r²SCAN+rVV10 run on (101)-oriented alpha-cristobalite SiO2 with 4.9 Q3 Si-OH surface sites per nm², band of the bend of OH bonded to Hf and Si (one mode per cell) at the reacting site after the step Hf-O-H* + ZnEt2 → Hf-O-ZnEt* + C2H6 (earlier: HfCl4 binds at O-H and loses Cl as HCl, then H2O replaces the grafted group's Cl with OH, releasing HCl (three times)), supercell cross-section 1.6 nm² (remark: the product may have lower forms) finished: contribution of the assigned motion to the band = 66 %